DFT results

compound	space group	theory	remark	formation energy [eV per atom]
Li2CdSnGe2	R3m	DFT-PBE	-	-0.16
ZrTl	P4/nmm	rev-vdW-DF2	doubtful: it includes the strain energy of another functional's geometry	0.06
hexagonal TaAl5 intermetallic	#182	PET-OMat-S (machine-learned potential)	-	-0.17
rhombohedral indium vanadium germanide InVGe2	#160	revPBE	-	0.29